Simulation summary

Q: What does r2SCAN give for Mo substituting for Al at the Σ5 (310)[001] symmetric tilt grain boundary in L1_2-Al3Sc (Al substitutional site, 1.9 Å off the boundary plane, 1 solute/1.06 nm²) (remark: not checked against measurements)?
A: The segregation energy from a substitutional site in bulk Al3Sc (negative if bound) is -0.41 eV.